When Ga substituting for Al (next to 2 Co, 2 Ni and 4 Pt) in CoPt3Ni2Al6 (space group C2/m) (1 in 12) is calculated with PBEsol+DMFT (remark: not the ground state), the largest lasting magnetic moment of any d shell in the paramagnetic regime is 0.702 μB and the largest unscreened (instantaneous) d-shell local moment is 1.459 μB. We ran PBEsol+DMFT on Cr3Ir (space group Pm-3n) and found that its largest lasting magnetic moment of any d shell in the paramagnetic regime is 0.474 μB and its largest unscreened (instantaneous) d-shell local moment is 2.061 μB. We ran PBEsol+DMFT on the (110) AlPdRhZn surface (space group No. 99) (thickness t = 4.3 Å) and found that its largest lasting magnetic moment of any d shell in the paramagnetic regime is 0.013 μB, its largest unscreened (instantaneous) d-shell local moment is 1.048 μB and its mass enhancement factor is 1.045. We ran PBEsol+DMFT on CrIn2S4 (space group Imma) and found that its largest lasting magnetic moment of any d shell in the paramagnetic regime is 3.485 μB and its largest unscreened (instantaneous) d-shell local moment is 3.677 μB. We ran PBEsol+DMFT on D019 Co₃Mo and found that its largest lasting magnetic moment of any d shell in the paramagnetic regime is 0.257 μB and its largest unscreened (instantaneous) d-shell local moment is 1.770 μB. When B₂Fe₂Ni (space group No. 127) is calculated with PBEsol+DMFT, the largest lasting magnetic moment of any d shell in the paramagnetic regime is 0.804 μB and the largest unscreened (instantaneous) d-shell local moment is 1.885 μB. We ran PBEsol+DMFT on a neutral Hf-on-Fe antisite defect in FeHf₃Ru₄ (space group No. 123) (cell size N_atoms = 32) and found that its largest lasting magnetic moment of any d shell in the paramagnetic regime is 2.945 μB and its largest unscreened (instantaneous) d-shell local moment is 3.101 μB. When the (010) AgCrSe₃Sn surface (space group No. 63) (thickness t = 21.5 Å) is calculated with PBEsol+DMFT, the largest lasting magnetic moment of any d shell in the paramagnetic regime is 3.250 μB and the largest unscreened (instantaneous) d-shell local moment is 3.464 μB. When Mg on the Nb site in A15 niobium-germanium (16.7% Mg doping) is calculated with PBEsol+DMFT, the largest lasting magnetic moment of any d shell in the paramagnetic regime is 0.127 μB and the largest unscreened (instantaneous) d-shell local moment is 1.775 μB. We ran PBEsol+DMFT on Fe8Al (space group I4/mmm) and found that its largest lasting magnetic moment of any d shell in the paramagnetic regime is 2.020 μB and its largest unscreened (instantaneous) d-shell local moment is 2.465 μB. When Si on the Al site in Heusler AlCo₂Ti (sublattice concentration 1/8) is calculated with PBEsol+DMFT, the largest lasting magnetic moment of any d shell in the paramagnetic regime is 0.376 μB and the largest unscreened (instantaneous) d-shell local moment is 1.582 μB. When Al on the Cu site (site 2 of 2) in copper(II) tantalate (CuTa₂O₆) (space group No. 71) (sublattice concentration 1/4) is calculated with PBEsol+DMFT, the largest lasting magnetic moment of any d shell in the paramagnetic regime is 0.887 μB and the largest unscreened (instantaneous) d-shell local moment is 0.963 μB. We ran PBEsol+DMFT on the (0001) Pd₃Te₂ surface (space group No. 155) (thickness t = 5.3 Å) and found that its largest lasting magnetic moment of any d shell in the paramagnetic regime is 0.038 μB, its largest unscreened (instantaneous) d-shell local moment is 0.709 μB and its mass enhancement factor is 1.056. We ran PBEsol+DMFT on MoNbS₃Se (space group No. 1) and found that its largest lasting magnetic moment of any d shell in the paramagnetic regime is 0.159 μB and its largest unscreened (instantaneous) d-shell local moment is 1.760 μB. When Mn substituting for Li (site 2 of 2) in Cs2Li3GaO4 (space group Ibam) (1 in 12) is calculated with PBEsol+DMFT, the largest lasting magnetic moment of any d shell in the paramagnetic regime is 4.790 μB and the largest unscreened (instantaneous) d-shell local moment is 4.813 μB. When Pd on the Al site in yttrium orthoaluminate perovskite (25% Pd doping) is calculated with PBEsol+DMFT, the largest lasting magnetic moment of any d shell in the paramagnetic regime is 0.738 μB and the largest unscreened (instantaneous) d-shell local moment is 1.178 μB.